First-principles data

C2 N1 Ta4 (#166) / MACE-MPA-0 (machine-learned potential) / V/N 12.2 Å^3/atom
AlB2-type MgB$_{2}$, Sn substituting for Mg, 1/24 substitution / SCAN+rVV10 (remark: doubtful: it includes the strain energy of another functional's geometry) / energy of substitution 2.36 eV
Ag5Cu3 (P4mm), Cd substituting for Cu (site 1 of 3), 1 in 12 / r2SCAN+rVV10 (remark: doubtful: it includes the strain energy of another functional's geometry) / energy of substitution -0.13 eV
ordered In$_{0.375}$Ga$_{0.625}$N (#8), neutral Ga vacancy (site 3 of 3), 32 atoms per supercell / WC / net spin magnetic moment per cell 2.944 Bohr magnetons / max. atomic spin moment m$_{s}$ 0.632 Bohr magnetons
Au4 Pd2 Ti1 (#12), (100) surface, 13.5 Å thick film / r2SCAN / E$_{surf}$ 1.44 J/m2
Au1 Cu1 Sn2 (#148), (11$\bar{2}$0) surface, 11.0 Å thick film / HSE12s / DOS within ~0.2 eV of E$_{F}$ 0.368 states/eV per atom
Fe3Al2B2 (Cmmm), (100) surface, 7.2 Å film / HSE12 / net spin moment 0.85 μ_B/atom
ScVO3 (R-3) / PBEsol / bulk elastic modulus 206 GPa